First-principles data

Within GGA-PBE, tetragonal strontium lead titanium oxide SrPbTi2O6 [P4/mmm] (biaxially strained by +1.5% in the (001) plane, cell otherwise fixed) (remark: doubtful: the result may have an error that comes from the set-up or the analysis) is found to have an electron effective mass of 0.67 m0.